Simulation summary

We ran HSE06@PBE on ordered ZnS0.5Se0.5 (space group P-4m2, no. 115) and found that its calculated largest energy gap near the Fermi level is 2.668 eV and its calculated gap between the highest occupied and lowest unoccupied levels is 2.668 eV.

We ran MACE-MPA-0 (machine-learned potential) on neutral interstitial oxygen in CaSeO4 (space group P6_222, no. 180) (36-atom cell, μi = μi(pure element)) and found that its formation energy is 1.63 eV.

When the (11-20) surface of SnSi5 (space group P3m1) (4.0 Å film, hydrogen-capped) is calculated with revPBE (remark: doubtful: it includes the strain energy of another functional's geometry), the E_surf with the bulk solid and H2 molecules as reference states is 0.017 J m⁻².

We ran PBE on the neutral oxygen vacancy (site 1 of 4) in MgZn2O3 (space group R3, no. 146) (24-atom cell, μi = μi(pure element)) (remark: doubtful: it includes the strain energy of another functional's geometry) and found that its formation energy is 3.32 eV.

We ran PBE on the (10-10) surface of 211 MAX phase V2AlC (10.1 Å thick) and found that its surface energy per unit area is 3.02 J m⁻².

When ordered W0.5Mo0.5Te2 (space group Pmmn, no. 59) is calculated with rev-vdW-DF2, the lattice constant a is 3.536 Å, the cell length b is 14.08 Å, the unit-cell parameter c is 6.125 Å, the ρ is 8.605 g/cm3, the mean NN distance is 2.733 Å and the mean interlayer spacing ⟨d⟩ is 7.042 Å.

When the (11-20) surface of NiCu3 (space group R-3m) (7.4 Å film) is calculated with PBE (remark: doubtful: it includes the strain energy of another functional's geometry), the surface energy per unit area is 2.16 J m⁻².

When neutral interstitial selenium in ordered InSe0.75S0.25 (space group P3m1, no. 156) (supercell size: 32 atoms) is calculated with PBE0@PBE, the calculated largest energy gap near the Fermi level is 1.679 eV and the calculated gap between the highest occupied and lowest unoccupied levels is 1.679 eV.